Simulation summary

crystal, space group, system, method, electron effective mass m* [m₀]
ordered LaTa0.5Nb0.5O4, P2, +0.75% shear deformation between [100] and [010], r²SCAN, 2.44